First-principles data

LAK on r2SCAN geometries run on a-InGaZnO4 (low density, 5.24 g/cc), Zn atom (bonded to 3 O; to 4 O without the defect; 3.74 Å from the defect) at an O vacancy holding one H (charge +1; as H on metal; the missing O was bonded to 2 In, 1 Ga and 1 Zn; nearest metals Ga at 1.8 Å, Zn at 2.0 Å, In at 2.5 Å, In at 3.1 Å and In at 3.7 Å) (remark: such values missed their lab check; a learned potential made the glass) finished: ⁶⁷Zn NMR quadrupolar coupling parameter C_Q = 55.0 MHz